We ran r²SCAN on La2Ta2O5Se2 (I4/mmm) and found that its intraband plasma frequency is 2.68 eV, its v$_{F}$,rms is 4.13 ×10⁵ m/s, its ρ·λ is 31.4 ×10⁻¹⁶ Ω m², its min. plasma freq. is 0.76 eV, its highest plasma frequency ω$_{p}$ in any direction is 3.24 eV and its resistivity–mean free path product along the best axis is 22.3 ×10⁻¹⁶ Ω m².
When Ba$_{2}$Pd$_{5}$Ag$_{5}$ (Pmmm, #47) is calculated with r²SCAN, the 5d-projected local density of states at the Fermi level per eV per barium atom is 0.15, the 4d-projected local density of states at the Fermi level per eV per palladium atom is 0.15 and the 4d-projected local density of states at the Fermi level per eV per silver atom is 0.025.
We ran r²SCAN on Ti$_{4}$CP$_{2}$ (Pbam, #55) and found that its ε$_{2}$ at 0.5 eV excluding the intraband (Drude) term is 55, its ε$_{2}$ at 0.75 eV excluding the intraband (Drude) term is 44, its ε$_{2}$ at 1 eV excluding the intraband (Drude) term is 36, its ε$_{2}$ at 1.25 eV excluding the intraband (Drude) term is 24, its ε$_{2}$ at 1.5 eV excluding the intraband (Drude) term is 20 and its ε$_{2}$ at 2 eV excluding the intraband (Drude) term is 13.
We ran r²SCAN on HfAu$_{3}$ (Pmmn, #59) and found that its ε$_{2}$ at 3 eV excluding the intraband (Drude) term is 11 and its ε$_{2}$ at 5 eV excluding the intraband (Drude) term is 12.